Calculated properties

rev-vdW-DF2 gives the band of the bend of NH bonded to two Si (the higher in wavenumber of 2 such; one mode per cell) at the reacting site before the step N-H* + SiMe3Cl → N-SiMe2Cl* + CH4 on β-Si3N4(0001) with 6.0 NH2 and 6.0 NH per nm² (1.5 nm² cell) (remark: such values missed their lab check in r2SCAN+rVV10) a harmonic frequency of 1188 cm⁻¹.